Calculated properties

Within DFT-PBEsol, Mg3Sn3S2Se4 in P-3m1 is found to have a formation energy of -0.9 eV per atom.